ordered CuIn$_{0.5}$Al$_{0.5}$SeS in P1 by HSE06 with independent particles => electronic dielectric constant ε$_{∞}$ (HSE06, IPA) 6.17, linear absorption coefficient at a wavelength of 248 nm from HSE06 hybrid-functional bands 45.91 per μm
TaPd$_{9}$Sn$_{2}$ in P4/mmm by Ziman's formula (on r2SCAN's electron-phonon coupling, with PBEsol's spin-orbit correction) => r2SCAN phonon-limited temperature coefficient of resistivity α at room temperature with any correction for spin-orbit coupling 0.353 % per K
Co3Ni7 in C2/m by r2SCAN => highest magnetic moment on any atom 2.05 μ_B, μ$_{0M}$ 1.19 T, magnitude of the spin polarization at the Fermi level 70 %, lowest energy among non-FM spin configurations, referenced to FM 68 meV per magnetic atom
Sc$_{5}$HfC$_{4}$ in C2/m, (001) surface plane by r2SCAN => E$_{vac}$ − E$_{F}$ 2.9 eV